DFT results

We ran LDA (VWN) on MoFe2B4 (Immm, orthorhombic) (under uniaxial strain of +1.5% in the [001] direction) and found that its DOS near EF (about ±0.2 eV) is 0.582 states/eV per atom, its spin polarization ratio near the Fermi energy is -60.30 % and its largest single-site spin moment (m_max) is 0.691 μ_B. When cubic spinel CdCr2O4 (ferromagnetic) is calculated with DFT (PBEsol), the unit cell dimension a is 8.589 Å, the theoretical density is 5.879 g/cm^3 and the mean nearest-neighbour distance is 2.017 Å. Experimentally, CdCr2O4 (Fd-3m) has a density of 5790 kg/m³. Experimentally, CdCr2O4 (cF56, Fd-3m) has a = 8.61 Å. We ran PW91 on KLaFeBiO6 (F-43m, cubic) (in the unit cell of KLaFeNbO6) and found that its DOS near EF (about ±0.2 eV) is 0.562 states/eV per atom and its spin polarization ratio near the Fermi energy is -86.44 %. When Al4Se3S (P3m1) (+2.4% biaxial strain in the (0001) plane) is calculated with MACE-MPA-0+D3(BJ) (machine-learned potential), the strain energy is 8.668 meV/atom and the mean in-plane stress (negative in compression) is 2.218 GPa.